Computed values

| crystal | case | theory | remark | nuclear quadrupole coupling constant C_Q of ¹⁷O [MHz] |
|---|---|---|---|---|
| amorphous In-Ga-Zn oxide (In:Ga:Zn = 1:3:6) | O atom (bonded to 1 Ga and 3 Zn; 2.75 Å from the defect) at interstitial H (charge -1; as a hydroxyl; nearest metals Ga at 2.4 Å, Zn at 2.5 Å, Zn at 2.6 Å, Zn at 2.7 Å and Ga at 2.9 Å) | HSE06 on r2SCAN geometries | such values missed their lab check; a learned potential made the glass; metals trap two of the electrons, and in HSE06 such forms are almost never as stable as charge +1; includes a lasting rearrangement of the glass | -3.37 |